Computed values

Cr2InSi (Amm2, no. 38); r2SCAN meta-GGA (remark: the magnetic order is undecided); magnetic moment 0.5 μB per atom